formula; space group; system; method; result
Sr3Al2O5F2; I4/mmm; interstitial Cu; the study of a defect (r²SCAN, against HSE06's band edges); "defect's formation energy in mid-gap, under the growth that favours it 4.66 eV; mid-gap cost of interstitial Cu from its element 4.66 eV"
CuPN2; #122; Li dopant on a Cu site; the study of a defect (r²SCAN+rVV10, against HSE06's band edges, with one trapped carrier's self-interaction removed); defect's formation energy in mid-gap, under the growth that favours it 0.28 eV
BaSi3O7; #40; H interstitial; the study of a defect (r²SCAN, against HSE06's band edges); defect's formation energy in mid-gap, under the growth that favours it 0.86 eV
CsCuZnHfS4; #40; P dopant on a S site; the study of a defect (r²SCAN+rVV10, against HSE06's band edges); defect's formation energy in mid-gap, under the growth that favours it 0.35 eV
SrZnOTe; #186; Cu dopant on a Zn site; the study of a defect (r²SCAN, against HSE06's band edges, with one trapped carrier's self-interaction removed); defect's formation energy in mid-gap, under the growth that favours it -0.05 eV
CaSb2O4; C2/m; N on O's site; the study of a defect (r²SCAN+rVV10, against HSE06's band edges, with one trapped carrier's self-interaction removed); defect's formation energy in mid-gap, under the growth that favours it 2.20 eV
ZnInAl2AsSe4; P1; N on Se's site; the study of a defect (r²SCAN+rVV10, against HSE06's band edges, with one trapped carrier's self-interaction removed); defect's formation energy in mid-gap, under the growth that favours it 2.22 eV
Tl4BrCl3; Im-3m; S on Cl's site; the study of a defect (r²SCAN+rVV10, against HSE06's band edges, with one trapped carrier's self-interaction removed); defect's formation energy in mid-gap, under the growth that favours it 0.45 eV
scheelite-type bismuth orthoarsenate; -; Be dopant on a Bi site; the study of a defect (r²SCAN, against HSE06's band edges); defect's formation energy in mid-gap, under the growth that favours it 1.78 eV
ZnBeTe2; #122; Sb dopant on a Te site; the study of a defect (r²SCAN, against HSE06's band edges, with one trapped carrier's self-interaction removed); defect's formation energy in mid-gap, under the growth that favours it 0.17 eV
scandium carbodiimide (Sc2(CN2)3); #167; H interstitial; the study of a defect (r²SCAN, against HSE06's band edges); defect's formation energy in mid-gap, under the growth that favours it 1.22 eV
MgCd3I8; #186; Na dopant on a Cd site; the study of a defect (r²SCAN+rVV10, against HSE06's band edges, with one trapped carrier's self-interaction removed); defect's formation energy in mid-gap, under the growth that favours it 0.86 eV
Y6Ge2RuS14; P3; interstitial H; the study of a defect (r²SCAN, against HSE06's band edges); defect's formation energy in mid-gap, under the growth that favours it 1.43 eV
BeAl2O4; Fd-3m; N on O's site; the study of a defect (r²SCAN, against HSE06's band edges); defect's formation energy in mid-gap, under the growth that favours it 1.40 eV
In2Ga4Al2SbAs7; #6; H interstitial; the study of a defect (r²SCAN+rVV10, against HSE06's band edges); defect's formation energy in mid-gap, under the growth that favours it 1.92 eV
AgCuI2; #122; Te dopant on an I site; the study of a defect (r²SCAN, against HSE06's band edges); defect's formation energy in mid-gap, under the growth that favours it 0.37 eV
CuBS2; #122; P dopant on a S site; the study of a defect (r²SCAN, against HSE06's band edges); defect's formation energy in mid-gap, under the growth that favours it 0.81 eV
Be3SeS2; Cc; interstitial H; the study of a defect (r²SCAN, against HSE06's band edges); defect's formation energy in mid-gap, under the growth that favours it 2.65 eV
NiAs-type magnesium selenide; -; Li dopant on a Mg site; the study of a defect (r²SCAN+rVV10, against HSE06's band edges, with one trapped carrier's self-interaction removed); defect's formation energy in mid-gap, under the growth that favours it -0.58 eV
Be2Al2O5; #20; Cu interstitial; the study of a defect (r²SCAN, against HSE06's band edges); "defect's formation energy in mid-gap, under the growth that favours it 4.93 eV; mid-gap cost of interstitial Cu from its element 4.93 eV"
Nd2O3; P-3m1; interstitial F; the study of a defect (r²SCAN, against HSE06's band edges); "defect's formation energy in mid-gap, under the growth that favours it 0.48 eV; mid-gap cost of interstitial F from its element -3.32 eV"
CdBe4Te5; #31; H interstitial; the study of a defect (r²SCAN, against HSE06's band edges); defect's formation energy in mid-gap, under the growth that favours it 1.44 eV
alpha-hafnium molybdate; -; H interstitial; the study of a defect (r²SCAN+rVV10, against HSE06's band edges); defect's formation energy in mid-gap, under the growth that favours it -0.15 eV
CdZnSiO4; #62; Co dopant on a Zn site; the study of a defect (r²SCAN, against HSE06's band edges); defect's formation energy in mid-gap, under the growth that favours it 0.06 eV
Ba3PtZrSe2S4; #9; Na dopant on a Ba site; the study of a defect (r²SCAN, against HSE06's band edges, with one trapped carrier's self-interaction removed); defect's formation energy in mid-gap, under the growth that favours it 0.31 eV
Cu2HgGeTe2S2; Fmm2; interstitial H; the study of a defect (r²SCAN, against HSE06's band edges); defect's formation energy in mid-gap, under the growth that favours it 1.00 eV
Ba3Sr9Bi4Br12; #47; H interstitial; the study of a defect (r²SCAN, against HSE06's band edges, with one trapped carrier's self-interaction removed); defect's formation energy in mid-gap, under the growth that favours it 1.05 eV
Th2ZrO6; #15; O-site vacancy; the study of a defect (r²SCAN, against HSE06's band edges); defect's formation energy in mid-gap, under the growth that favours it -1.87 eV
Ag2HgSiTe4; #82; H interstitial; the study of a defect (r²SCAN+rVV10, against HSE06's band edges); defect's formation energy in mid-gap, under the growth that favours it 1.47 eV
CaAg2SnO4; #15; Pd dopant on an Ag site; the study of a defect (r²SCAN+rVV10, against HSE06's band edges); defect's formation energy in mid-gap, under the growth that favours it 1.81 eV
ZnSnN2; P31m; O on N's site; the study of a defect (r²SCAN+rVV10, against HSE06's band edges); defect's formation energy in mid-gap, under the growth that favours it -1.42 eV
Zn2TeS; #122; P dopant on a S site; the study of a defect (r²SCAN, against HSE06's band edges); defect's formation energy in mid-gap, under the growth that favours it 0.07 eV